Ba₂CaReS₆ in I4/m, tetragonal, [001] axis strained by -3%, remaining dimensions unchanged by PBEsol -> average nearest-neighbor distance 2.517 Å, shortest center-to-vertex distance in the S coordination polyhedron 2.326 Å, distance from S to its farthest first-shell neighbor 2.333 Å
Ga5AlSb6 in Cm, +3.6% shear strain between [010] and [100] by PBEsol -> average nearest-neighbor distance 2.643 Å, shortest center-to-vertex distance in the Al coordination polyhedron 2.654 Å, distance from Al to its farthest first-shell neighbor 2.669 Å
AgInCr₄Se₈ in F4̄3m, cubic, -2.25% (111) biaxial strain, out-of-plane dimension fixed by PBEsol -> average nearest-neighbor distance 2.477 Å, shortest center-to-vertex distance in the Ag coordination polyhedron 2.503 Å, distance from Ag to its farthest first-shell neighbor 2.508 Å
NaGaSeTe in P3m1, on the lattice of InGaSeTe by PBE+D3(BJ) -> average nearest-neighbor distance 2.682 Å, mean Na-site bond distance (CN = 4) 2.911 Å